Computed values

a-In-Zn-O (cation ratio In:Zn = 1:2), O atom (bonded to 1 In and 3 Zn; 2.95 Å from the defect) at an O vacancy (charge +2; the missing O was bonded to 1 In and 3 Zn; nearest metals Zn at 1.8 Å, In at 2.5 Å, Zn at 2.5 Å, Zn at 2.6 Å and In at 3.3 Å)
functional: r2SCAN
remark: not checked against measurements; a learned potential made the glass; includes a lasting rearrangement of the glass; without the cell's charged background, about 0.2 eV higher per unit of positive charge; with the core hole its sign may differ
initial-state ΔBE(O 1s) vs. the O mean in the defect-free film: 0.36 eV
initial-state chemical shift of the O 1s XPS binding energy from the same atom's defect-free value: 0.39 eV

reaction Zr(MeCp)2* → Zr(cyclo[C(CH3)CHCCHCH])(MeCp)* + H* on Al-terminated D023-ZrAl3(110)
functional: rev-vdW-DF2
remark: the barrier may be too low, as DFT didn't follow the whole path
d(C–H) at the transition state for the bond being cleaved: 1.42 Å
absolute value of the transition-state imaginary frequency, frozen slab: 984 cm^-1
net QTAIM charge on the adsorbate in the transition state: -0.57 e
ZPE correction to Ea,fwd: -0.15 eV

α-cristobalite SiO2(101) with 4.9 single silanols per nm², reaction O-Mn(C5H5)* + H2 → O-MnH* + CpH (co-reactant's ligand exchange; following O-H* + MnCp2 → O-Mn(C5H5)* + CpH; the grafted Mn is bonded to one O and one OH of the surface), 1.63 nm² cell
functional: rev-vdW-DF2//r2SCAN+rVV10
remark: not checked against measurements; the reference surface isn't in its lowest form; the reference surface relaxed to a lower form
precursor-state adsorption energy before reaction (negative = bound): -0.06 eV

aqueous oxidation of the Si-B bond of SiH2(OH)-BH3⁻ (a cluster model of boron-doped silicon) by peracetic acid with HF, 3 further explicit waters, etchant at 1 mol/L, its parts already together, one-step oxidation
functional: PBE0-D3(BJ)/SMD//B3LYP-D4
remark: this method missed its lab check; the change with temperature is unreliable; another of the molecules may react from a side branch more easily
log10 of the Eyring rate constant per bond (s⁻¹) at 80 °C and 1 M preassociated etchant: -0.5

monoclinic HfO2 [P21/c], pair made of Hf-site Ba and a F interstitial (Ba_Hf–F_i), charge 0, spin 1/2, about C1 symmetry, nucleus: F with 3 Hf at 2.17 to 2.66 Å, 2 O at 2.27 to 2.37 Å and 1 Ba at 2.40 Å, part of the defect, 3.02 Å from the atom with the most spin
functional: HSE06
remark: a lower, rearranged state exists
spin-up minus spin-down electron count in the atom's Voronoi cell: 0.001 electrons

4H-SiC, pair made of C-site B and Si-site vanadium, 4H polytype, charge -1, spin 1/2, on the quasi-cubic site of C and the quasi-cubic site of Si, about Cs symmetry, nucleus: Si with 4 C at 1.85 to 1.89 Å, 3.1 Å from the atom with the most spin, mean of 2 alike
functional: DD-PBE0 on HSE06 geometries
remark: a mean over unlike nuclei or directions; sensitive to the k-mesh; the isotropic part lacks core polarization
²⁹Si isotropic hyperfine coupling constant: -30.2 MHz
²⁹Si dipolar hyperfine coupling T (A∥ = a_iso + 2T): -1.67 MHz

gaseous Zn(allyl)2, name: bis(allyl)zinc
functional: G0W0@ωB97X-D3(BJ)//ωB97X-D3(BJ)
remark: not checked against measurements
negative of the energy of occupied level 8 relative to vacuum, counted from the highest, degenerate levels grouped: 13.2 eV
negative of the energy of occupied level 9 relative to vacuum, counted from the highest, degenerate levels grouped: 14.3 eV
negative of the energy of occupied level 10 relative to vacuum, counted from the highest, degenerate levels grouped: 14.4 eV
negative of the energy of occupied level 11 relative to vacuum, counted from the highest, degenerate levels grouped: 15.5 eV
negative of the energy of occupied level 12 relative to vacuum, counted from the highest, degenerate levels grouped: 15.7 eV
negative of the energy of occupied level 13 relative to vacuum, counted from the highest, degenerate levels grouped: 16.7 eV

free-standing Hf0.5Zr0.5O2 slab (parent phase: tetragonal P42/nmc, orientation: (100), cation layers: 8), indexed on a 3.6 × 3.6 × 5.2 Å cell, Hf and Zr in alternate planes, with 5 H2O taken up on each face per 37 Å² cell
functional: LDA on r2SCAN+rVV10 geometries
remark: not checked against measurements; it may have no barrier to the lower form; some molecules are loosely bound and turn easily; sensitive to the arrangement of H; only metastable
abs. face-to-face vacuum-level offset: 0.02 eV

a-Ga-Zn-O (cation ratio Ga:Zn = 1:1), O atom (bonded to 1 Ga and 2 Zn; 1.56 Å from the defect) at interstitial H (charge -1; as a hydroxyl; nearest metals Zn at 2.4 Å, Zn at 2.5 Å, Ga at 2.6 Å, Zn at 2.7 Å and Ga at 2.9 Å)
functional: r2SCAN
remark: such values missed their lab check; a learned potential made the glass; metals trap two of the electrons
C_Q(¹⁷O): -2.87 MHz
quadrupolar asymmetry: 0.71

water-induced Ge–Ge bond scission in the GeH2(GeH3)-GeH3 cluster model of germanium in aqueous solution, 2 further explicit waters, in pure water, direct path with no adduct
functional: LC-ωPBE-D3(BJ)/SMD//B3LYP-D4
remark: this method missed its lab check; in ωB97M-V/SMD it lies below a neighboring minimum, so is no barrier from that side
free energy of the second transition state (2 hydrogen transfers) with respect to the isolated reactants at 25 °C: 177.5 kJ/mol

zinc-blende SiGe, pair made of Si-site B and a F interstitial (B_Si–F_i), an ordered alloy, charge -1, spin 1/2, about C3v symmetry, nucleus: B with 1 F at 1.43 Å and 3 Ge at 2.14 Å, part of the defect, 3.63 Å from the atom with the most spin
functional: HSE06
remark: this charge is never the stable one; probably depends on the cell's size; in a test radical the isotropic part was over 25% off the all-electron value
principal ¹¹B hyperfine coupling constant of smallest magnitude: 0.88 MHz
principal ¹¹B hyperfine coupling constant with the second-largest absolute value: 0.88 MHz
largest-magnitude principal value of the ¹¹B hyperfine tensor: 3.47 MHz
core-polarization contribution to the ¹¹B isotropic hyperfine coupling constant: -0.99 MHz

substitutional Sb on the Cu site in amorphous Cu50Zr50, mean over sites
functional: RPBE on r2SCAN geometries
remark: not checked against measurements; a learned potential made the glass; only 2 sites gave a value; sites were chosen for an easy hop of the host's atom
solute–vacancy binding energy for an adjacent Cu vacancy (positive = attraction): 0.37 eV

Ti(CH3)Cl2(ads) → TiCl2(ads) + CH3(ads) on C54-TiSi2(131), Si/Ti-terminated, Miller indices referred to axes a < b < c
functional: rev-vdW-DF2
remark: this method puts whole depositions too far uphill
reaction energy with each species adsorbed separately: -0.16 eV

an As dangling bond (backed by three Ga) near the interface of HfO2 on GaAs(110), 1.2 Å into the GaAs from interface 2, the lower (110) face of GaAs against HfO2, total charge 0, reaction: As-H → bare As + H in a nearby bond
functional: HISS + transition-state theory with a kT/h prefactor
remark: one path at one site in one model; the bonds that change differ from those named; not checked against measurements
log10 of the forward rate constant (s⁻¹) from the ZPE-corrected barrier at 125 °C: -6.7
log10 of the forward rate constant (s⁻¹) from the ZPE-corrected barrier at 400 °C: 1.5
log10 of the backward rate constant in s⁻¹, including ZPE correction, at 125 °C: -6.8
log10 of the backward rate constant in s⁻¹, including ZPE correction, at 400 °C: 1.5

W(110), with half a layer of O in threefold hollows (2×1), N atom (in C2H6N; bonded to 2 C, and to 2 W of the surface) of the adsorbed product of the step Ti(NMe2)4 → Ti(NMe2)3* + NMe2*, coverage 0.88 per nm²
functional: r2SCAN ΔSCF on r2SCAN+rVV10 geometries
remark: its lab check passed, but had no case like this; the product may have lower forms
EB(N 1s) (EF = 0, calibrated to one experimental line): 398.45 eV

amorphous In-Ga-Zn oxide (In:Ga:Zn = 2:1:3), O atom (bonded to 1 In, 1 Ga and 2 Zn at 1.92 to 2.17 Å), defect-free, quenched sample 6
functional: HSE06 on r2SCAN geometries
remark: such values missed their lab check; a learned potential made the glass
C_Q(¹⁷O): -2.51 MHz